{"formula": "InGaAl2Sb4", "sg": "P-42m", "case": "neutral Sb interstitial, 32-atom cell", "xc": "PBEsol", "density of states within about 0.4 eV of the Fermi level [states/eV per atom]": 0.408}
{"formula": "MgCd2Y3Au2Ag", "sg": "Amm2", "xc": "r2SCAN", "density of states within about 0.4 eV of the Fermi level [states/eV per atom]": 0.652, "energy of mixing from Mg3Y3Au2Ag and Cd3Y3Au2Ag in the P-62m structure [meV/atom]": -9.333}
{"formula": "Bi2O2Te", "sg": "I4/mmm", "case": "tantalum on the bismuth site, 1/10 substitution", "xc": "r2SCAN", "density of states within about 0.4 eV of the Fermi level [states/eV per atom]": 0.222}
{"formula": "1T-VTe2", "sg": "P-3m1", "case": "antimony on the vanadium site, 1/9 substitution", "xc": "rVV10", "density of states within about 0.4 eV of the Fermi level [states/eV per atom]": 0.783, "spin polarisation near the Fermi level [%]": 48.01, "net spin moment of the cell [μB]": 10.82, "largest spin moment on one atom [μB]": 1.505}
{"formula": "TiNb4Ge3", "sg": "I4/mcm", "xc": "r2SCAN", "density of states within about 0.4 eV of the Fermi level [states/eV per atom]": 0.600}
{"formula": "α-Pt2Si", "case": "silver on the platinum site, 1/16 substitution", "xc": "AM05", "density of states within about 0.4 eV of the Fermi level [states/eV per atom]": 0.282}
{"formula": "Au6CuInSn8", "sg": "P-3m1", "xc": "HSE12s", "remark": "doubtful", "density of states within about 0.4 eV of the Fermi level [states/eV per atom]": 0.306}
{"formula": "TaNbIn", "sg": "I4mm", "case": "neutral indium vacancy, supercell of 27 atoms", "xc": "r2SCAN", "density of states within about 0.4 eV of the Fermi level [states/eV per atom]": 0.762}
{"formula": "Cu3Au-type Ni3Sn", "xc": "PBEsol", "density of states within about 0.4 eV of the Fermi level [states/eV per atom]": 0.857}
{"formula": "Ga3AlN2Sb2", "sg": "P1", "case": "neutral antimony antisite on the gallium site (site 6 of 6), supercell of 32 atoms", "xc": "PBEsol", "density of states within about 0.4 eV of the Fermi level [states/eV per atom]": 0.230}
{"formula": "GeSi2C2Sn", "sg": "P63mc", "case": "antimony on the tin site, 1/8 substitution", "xc": "PBEsol", "density of states within about 0.4 eV of the Fermi level [states/eV per atom]": 0.207}
{"formula": "Mg4YPt2", "sg": "P42/mnm", "case": "neutral boron at an interstitial site, supercell of 28 atoms", "xc": "HSE06", "density of states within about 0.4 eV of the Fermi level [states/eV per atom]": 0.404}
{"formula": "Ti5C3P2", "sg": "R-3m", "xc": "r2SCAN+D3(BJ)-ATM", "density of states within about 0.4 eV of the Fermi level [states/eV per atom]": 0.396}
{"formula": "AlNbCN", "sg": "P3m1", "xc": "HSE06", "density of states within about 0.4 eV of the Fermi level [states/eV per atom]": 0.122}
{"formula": "NbVMo2B4", "sg": "Amm2", "case": "Ga substituting for B (site 1 of 3), 1 in 12", "xc": "HSE06", "density of states within about 0.4 eV of the Fermi level [states/eV per atom]": 0.340}
{"formula": "CsCl-type RhIn", "sg": "Pm-3m", "case": "Ag substituting for In, 1 in 16", "xc": "WC", "density of states within about 0.4 eV of the Fermi level [states/eV per atom]": 0.434}
{"formula": "Hf2NiCu3Al2", "sg": "P3m1", "xc": "optB88-vdW", "density of states within about 0.4 eV of the Fermi level [states/eV per atom]": 0.440}
{"formula": "Y5Co2Si", "sg": "Fmmm", "xc": "MS-B86bl", "density of states within about 0.4 eV of the Fermi level [states/eV per atom]": 0.983}
{"formula": "Nb2AlC MAX phase", "case": "lead on the niobium site, 1/16 substitution", "xc": "r2SCAN+SOC", "density of states within about 0.4 eV of the Fermi level [states/eV per atom]": 0.371}
{"formula": "HfZrS3Te", "sg": "P-3m1", "case": "chlorine on the sulfur site (site 3 of 3), 1/18 substitution", "xc": "optB88-vdW", "density of states within about 0.4 eV of the Fermi level [states/eV per atom]": 0.283}
{"formula": "MgPtPd2", "sg": "P4/mmm", "case": "zinc on the palladium site, 1/16 substitution", "xc": "HSE03", "density of states within about 0.4 eV of the Fermi level [states/eV per atom]": 0.580}
{"formula": "Ba2YSnO6", "sg": "Fm-3m", "xc": "OFR2", "density of states within about 0.4 eV of the Fermi level [states/eV per atom]": 0.778}
{"formula": "PdCoSb4", "sg": "P21/c", "xc": "r2SCAN+rVV10", "density of states within about 0.4 eV of the Fermi level [states/eV per atom]": 0.452}
{"formula": "YPt3Ni2", "sg": "P6/mmm", "xc": "PBEsol", "density of states within about 0.4 eV of the Fermi level [states/eV per atom]": 0.857}